Compound & Space group & Theory & Result \\
\hline
K3LiZn2F8 & P-3m1 & DFT-r2SCAN & VB1–VB2 splitting 0.00 eV \\
K2LiGaBi2 & Ibam & r2SCAN+rVV10 & 3p orbital population per K atom (occupied states) 6.0; K 3p-band center vs. VBM (occupied states) -14.99 eV; 4s orbital population per Ga atom (occupied states) 1.2; Ga 4s-band center vs. VBM (occupied states) -6.19 eV; 4p orbital population per Ga atom (occupied states) 2.0; 6s orbital population per Bi atom (occupied states) 1.7 \\
RbIn(CO3)2 & R-3 & r2SCAN shifted to the HSE06 gap & ordinary refractive index at 589 nm 1.68; n (E ∥ c, λ = 589 nm) 1.51 \\
C14H18N12NiO8 & P-1 & r2SCAN+rVV10 & width of the fully spin-polarized energy window below the VBM 0.30 eV; width of the fully spin-polarized energy window above the CBM 0.01 eV \\